reduced-density amorphous InGaZnO4 (ρ = 5.24 g cm⁻³), Ga atom (neighbours O at 1.83, 1.83 and 1.87 Å; H at 1.62 Å; nearest metal Ga at 3.03 Å; 1.62 Å from the defect) at an O vacancy holding one H (charge -1; as H on metal; the missing O was bonded to 2 In and 1 Ga; nearest metals Ga at 1.8 Å, In at 2.2 Å, In at 2.5 Å, Ga at 3.2 Å and In at 3.5 Å) / HSE06 ΔSCF on r2SCAN geometries (remark: not checked against measurements; a learned potential made the glass; metals trap two of the electrons, and in HSE06 such forms are almost never as stable as charge +1; includes a lasting rearrangement of the glass; without the cell's charged background, about 0.2 eV higher per unit of positive charge) / ΔE_B(Ga 2p) with respect to the pristine-film Ga average 0.18 eV